Simulation summary

- complex of one nitrogen vacancy and 2 fluorine atoms near the interface of Si₃N₄ on the polar surfaces of GaN, depth 1.4 Å in the GaN, Ga-polar (0001) face against Si₃N₄, interface 1: TASK (remark: one site in one model; a metastable level in HSE06; the defect moves or rebonds away from this site; the same calculation in HSE06 missed its lab check) (0/-1) charge transition level above the VBM of GaN 2.42 eV
- V_N + H near the Al₂SiO₅/GaN(0001) interface, depth 1.5 Å in the GaN, Ga-polar (0001) face against Al₂SiO₅, interface 1: r²SCAN (remark: one site in one model; one charge is only metastable; includes a wider rearrangement of the stack; its depth differs with its charge; the same calculation in HSE06 missed its lab check) (-1/-2) charge transition level above the VBM of GaN 3.29 eV
- missing aluminum atom near the interface of Al₀.₂₅Ga₀.₇₅N coherently grown on GaN(0001), Al₀.₂₅Ga₀.₇₅N side of interface 2, which is the N-polar (0001̄) face of GaN, 3.5 Å in, 4 N nearest neighbours: r²SCAN (remark: one site in one model; a metastable level in HSE06; the defect moves or rebonds away from this site; the same calculation in HSE06 missed its lab check) (+3/+2) charge transition level above the VBM of GaN 0.31 eV
- H interstitial near the HfO₂/GaN(0001) interface, interface 2: amorphous HfO₂ on the (0001̄) N-terminated face of GaN, site 4.6 Å into the HfO₂, bonded to 1 O at q = +1, to 3 Hf at q = -1: HSE (remark: one site in one model; this method missed its lab check) (+1/-1) charge transition level above the VBM of GaN 2.78 eV, (+1/-1) charge transition level below the CBM of GaN 0.43 eV, (+1/-1) charge transition level above the VBM of amorphous HfO₂ 3.69 eV, (+1/-1) charge transition level below the CBM of amorphous HfO₂ 1.86 eV